Crystal, Functional, Remark, Schottky barrier Φ_n [eV], Schottky barrier Φ_p [eV]
Ga2AsP(001) contacted by HfGe2, r²SCAN with HSE06 band edges, this method failed a lab check: a barrier's change between two contacts on one III–V crystal; this method failed a lab check: a barrier's change between two nitrides or other such compounds on Si or Ge, 1.15, 0.65
ScGa3 on AlN(0001), r²SCAN with HSE06 band edges, this method failed its lab check, 2.29, 3.32